Computed values

NiPd₃Sn₄Zr₄ (space group No. 42); PBEsol+DMFT; largest long-lived d-shell local moment in the paramagnetic state: 0.080 μB; instantaneous d-shell moment (maximum over sites): 1.027 μB; mass enhancement m*/m: 1.032
CuNaPRb (space group No. 11); WC (remark: doubtful: it includes the strain energy of another functional's geometry); ΔH_f: -0.31 eV/atom
Ge₄SSe₂Te (space group No. 99); LDA; ΔH_f: -0.23 eV/atom
Cu₄MgZr (space group No. 216); PET-OMAD-S (machine-learned potential) (remark: without LO-TO splitting); top zone-centre optical mode: 304 cm-1
I₂SeSr₂ (space group No. 166); BEEF-vdW; ΔH_f: -2.03 eV/atom
CoPt₂Si₃Ti₃ (space group No. 156), -2% biaxial strain parallel to (0001); r2SCAN; mean atomic volume: 16.0 Å³ per atom
MnNi₂ (space group No. 63); PBEsol (remark: not the ground state); B_0: 198 GPa
PuGe (space group Pnma), +1.5% biaxial strain in the (100) plane; PET-OMat-S (machine-learned potential) (remark: doubtful: it relaxed to a cell whose proportions differ from the given one's by over 8%); strain energy: 2.526 meV per atom; mean in-plane normal stress in the tension-positive convention: 1.060 GPa
Ti2CoSi2 (space group P4/mbm); optB88-vdW; ΔH_f: -0.69 eV/atom
Mg3CdSn2O6 (space group P4mm); rev-vdW-DF2; mean atomic volume: 16.4 Å³ per atom
HgO₆Ta₂ (space group No. 136); r2SCAN; theoretical direct gap E_g,dir: 2.758 eV
F₆GeLiRb (space group No. 149); BLYP; electron effective mass: 0.87 mₑ